Calculated properties

Ga2 Ir1 Sc1 in P21/m by r²SCAN => N(EF) including spin-orbit coupling 0.54 per eV per atom
At6 Eu1 Fr2 Li1 in Fm-3m by r2SCAN+rVV10 => N(EF) including spin-orbit coupling 0.74 per eV per atom
B1 Ca2 Ga1 Pt6 in R-3m by r²SCAN => N(EF) including spin-orbit coupling 0.40 per eV per atom
Ac3 Ca1 Mn4 O12 in Amm2 by r2SCAN+U => N(EF) including spin-orbit coupling 0.08 per eV per atom
Np1 Rb1 Rh1 Se3 in P21/m by r2SCAN+rVV10 => N(EF) including spin-orbit coupling 0.36 per eV per atom
Cl2 Te2 Th1 in C2/m by r2SCAN+rVV10 => N(EF) including spin-orbit coupling 0.20 per eV per atom
Ag1 Ca1 Mg1 Sn2 in I-4m2 by r²SCAN => N(EF) including spin-orbit coupling 0.21 per eV per atom
Ba2 Pt3 Si5 in Ibam by r²SCAN => N(EF) including spin-orbit coupling 0.29 per eV per atom
Ir2 Mo1 Ta1 in P4/mmm by r²SCAN => N(EF) including spin-orbit coupling 0.72 per eV per atom
Au1 Pd1 Pt1 V1 in P4mm by r²SCAN => N(EF) including spin-orbit coupling 0.81 per eV per atom
La9 O5 Sb5 in P4/n by r2SCAN+rVV10 => N(EF) including spin-orbit coupling 0.34 per eV per atom
Au1 Ba8 Pt2 Rh1 in P2/m by r²SCAN => N(EF) including spin-orbit coupling 0.34 per eV per atom
H1 I2 Pa1 in R3m by r2SCAN+rVV10 => N(EF) including spin-orbit coupling 0.06 per eV per atom
La2Rh4Sb3 in Cmce by r²SCAN => N(EF) including spin-orbit coupling 0.62 per eV per atom
Ca1 Rh1 Sn1 in P-62m by r²SCAN => N(EF) including spin-orbit coupling 0.47 per eV per atom
Hf1 Pd1 Zr2 in P4/mmm by r²SCAN => N(EF) including spin-orbit coupling 0.85 per eV per atom
Ca2 In3 Pt2 Sn1 in Cm by r²SCAN => N(EF) including spin-orbit coupling 0.34 per eV per atom
Mg2RuIr5B2 in P4/mbm by r²SCAN => N(EF) including spin-orbit coupling 0.35 per eV per atom, SOC-corrected cohesive energy 5.74 eV per atom
Cu1 Ir3 La2 Sn4 in P-4m2 by r²SCAN => N(EF) including spin-orbit coupling 0.61 per eV per atom
Ga4 La2 Pt3 Rh1 in P-4m2 by r²SCAN => N(EF) including spin-orbit coupling 0.57 per eV per atom
Pt1 Rh1 V1 Zn1 in P4mm by r²SCAN => N(EF) including spin-orbit coupling 0.38 per eV per atom, SOC-corrected cohesive energy 4.68 eV per atom
Mg2CuAuBi2 in Pm by r²SCAN => N(EF) including spin-orbit coupling 0.17 per eV per atom
FeRhPt2 in P4/mmm by r²SCAN => N(EF) including spin-orbit coupling 0.65 per eV per atom, SOC-corrected cohesive energy 5.30 eV per atom
B4 Nb1 W2 in Immm by r²SCAN => N(EF) including spin-orbit coupling 0.30 per eV per atom, SOC-corrected cohesive energy 7.14 eV per atom